Simulation summary

1. Ti6Cd2P (space group No. 189): PBEsol+DMFT calculated E_g 0.0 eV